* pyridine adsorbed on bare amorphous Al2O3, associative (non-dissociative) adsorption at 0.90 nm⁻²: r2SCAN+rVV10 (remark: one small patch, and a learned potential made the glass; a bond of the surface opens) minimum N-Al distance between adsorbate N and surface Al 2.00 Å, largest C-N bond length change, adsorbed minus free molecule 0.014 Å
* aqueous-phase conversion of [Sr(C$_2$H$_4$NO$_2$)(H$_2$O)$_7$]⁺ to [Sr(C$_2$H$_4$NO$_2$)(OH)(H$_2$O)$_6$] with release of H⁺, ligand, in any protonation state: glycinate: LC-ωPBE-D3(BJ)/SMD//B3LYP-D4 with no outer waters and a literature proton hydration energy (remark: the same calculation in ωB97M-V/SMD missed its lab check; the method's mean absolute error on like measurements is 4.1 log units) negative base-10 logarithm of the acid dissociation constant at 25 °C 19.4
* the reaction MoHCp(CO)3* → MoH(cyclo[CCHCHCHCH])(CO)3* + H* on Mo(110) precovered with 9.1 CO per nm², 1.75 nm² cell: rev-vdW-DF2 (remark: the barrier may be too high, as the path starts above the reactants' lowest state; a lower path, on which other bonds change too, may exist) d$_{TS}$(C-H), breaking bond 1.49 Å, magnitude of the imaginary frequency at the transition state in the rigid-slab approximation 989 cm-1, total net Bader charge of the adsorbed species in the TS geometry -1.79 e, zero-point energy correction to the forward activation energy -0.15 eV
* SnSSe over ZrS$_2$ (S, Sn and Se planes from the bottom up) at the AbC AcB/AbC BaC midpoint stacking, stacking sequence read from the bottom up, capital letters denote anions, lattice-matched by strain: optB86b-vdW (remark: not checked against measurements; sensitive to the choice of valence shells) energy measured from that of the AbC AcB stacking sequence 19.53 meV per unit cell, interlayer distance between facing atomic planes 3.068 Å
* clean Pt(111) surface, band of the antisymmetric Pt-O stretch of O bonded to three Pt (2 modes per cell) at the reacting site after the step MoO2Cl2 → MoOCl2* + O*, slab model with a cell area of 1.1 nm²: r2SCAN+rVV10 (remark: such values missed their lab check in r2SCAN+rVV10; the product may have lower forms) mean harmonic wavenumber weighted by IR intensity 405 cm-1
* SiC (silicon carbide) [F$\bar{4}$3m], substitutional P on the Si site at the Si core of a Lomer dislocation, Burgers vector 1/2⟨110⟩, line along ⟨110⟩, glide plane (001), core structure: 5/7 ring, one defect per 12.3 Å of line: r2SCAN (remark: the crystal between the cell's cores is strongly sheared) d$_{min}$(P–X) in bulk, X = any neighboring atom, charge state +1 1.82 Å, Löwdin charge of P in the bulk, charge state +1 1.29 e
* beta-silicon nitride, Ge$_{Si}$–H$_{i}$ pair, total magnetic moment 0 μB for q = +1 and 1 μB for q = 0: HISS (remark: it has rearranged away from the named sites; one charge is never the lowest (negative U); from an extrapolated curve; such values missed their lab check) Franck–Condon energy E$_{FC}$ in final charge state 0, from the ground-state geometry of initial charge state +1 3.07 eV
* fcc Cu symmetric tilt Σ5 (310)/[001] GB with Re solute, areal solute density 1/0.81 nm⁻²: PBEsol (remark: only its sign in r2SCAN was checked against measurements) change in Griffith work of interfacial separation per solute atom (Rice-Wang, negative if embrittling), solute at the energetically preferred site on either fracture surface 0.10 eV